r2SCAN+rVV10 gives H2 adsorbed on amorphous Al2O3 with 7.2 OH per nm², carrying the product of O-H* + RuCpEt(CO)2 → O-RuEt(CO)2* + CpH (1.11 nm² cell) (remark: one patch of a glass that a learned potential made; the precursor's own reaction is doubtful; the slab has a lower form) a change in the cell's dipole moment on adsorption (positive if its positive end points outward) of -0.04 e Å, a zero-point correction to the adsorption energy of 0.05 eV and a harmonic entropy of adsorption (250 °C, 1 bar) of -66 J/(mol K).